Q: What does r²SCAN give for titanium trialuminide [I4/mmm] (D0₂₂, uniaxial tension along [001], other stresses relaxed)?
A: The distance between the Ti-Al neighbours that the load stretches most (at 12.5% tensile strain) is 3.060 Å, the distance between the Ti-Al neighbours that the load stretches most (at 15% tensile strain) is 3.101 Å, the distance between the Ti-Al neighbours that the load stretches most (at 17.5% tensile strain) is 3.143 Å and the distance between the Ti-Al neighbours that the load stretches most (at 20% tensile strain) is 3.185 Å.